When a (112̄0)-oriented surface of rhombohedral YSc₂Pd₄Zn intermetallic (space group R3̄m, No. 166) (film thickness 6.8 Å) is calculated with r2SCAN meta-GGA, the avg. NN distance r_NN is 2.696 Å, the slab thickness d between the centres of the outermost atoms is 4.985 Å and the separation of the closest pair of atoms is 2.630 Å.
We ran r2SCAN meta-GGA on a (0 0 1)-oriented surface of orthorhombic IrAg₂Zn₈ intermetallic (space group Immm, No. 71) (film thickness 11.4 Å) and found that its avg. NN distance r_NN is 2.569 Å, its slab thickness d between the centres of the outermost atoms is 10.30 Å and its separation of the closest pair of atoms is 2.530 Å.